formula & case & method & remark & E$_{pot}$ relative to the resting slab plus the isolated projectile [eV] \\
\hline
Si(100)-(2×1) surface with all dimers doubly occupied by Br (one per dimer atom) & one impact of a neutral 75 eV Ar atom, incident along the normal, aimed at a point 0.1 Å from the highest atom, which is Br, on a line that passes 0.10 Å from Br 2.1 Å above the top and 0.70 Å from Si at the top, slab at 0 K, at the moment of the greatest force on the projectile & RPBE on r2SCAN geometries & not checked against measurements; one trajectory, not a mean & 52.28 \\
fluorinated monoclinic HfO2(-111), with 18.3 F per nm² & one impact of a neutral 50 eV Ar atom, incident along the normal, on a line that passes 1.88 Å from F 1.8 Å above the top and 1.18 Å from F 1.2 Å above the top, slab at 0 K, at the moment of the greatest force on the projectile & HSE06 on r2SCAN geometries & not checked against measurements; one trajectory, not a mean & 18.77 \\